Simulation summary

Task: estimate the SevenNet-0+D3(BJ) (machine-learned potential) result for Sr2CaNBi (space group P4/mmm).
Answer: θ_D from elastic constants 240.9 K

Q: What does r2SCAN give for Lu2C2N4O (space group C2/c) (on the lattice of La2C2N4O)?
A: The average nearest-neighbor distance ⟨d_NN⟩ is 1.586 Å and the Lu-site bond length averaged over the 8 nearest neighbours is 2.578 Å.

Q: What does EAM (force field) give for intermetallic Fe5Pt4Ni (space group Pmmm)?
A: The Hill-averaged shear modulus G_H is 47.32 GPa, the polycrystalline Young's modulus (Hill) is 131.0 GPa, the Hill-averaged Poisson ratio is 0.384, the isotropic aggregate V_P is 4.113 km s⁻¹, the isotropic aggregate V_S is 1.782 km s⁻¹ and the θ_D from elastic constants is 258.5 K.

Task: estimate the HSE06 result for ordered Ca0.5Ba0.5InCl3 (space group R3) (on the lattice of CaIn2PbCl6).
Answer: average nearest-neighbor distance ⟨d_NN⟩ 2.837 Å and Ba-site bond length averaged over the 6 nearest neighbours 3.016 Å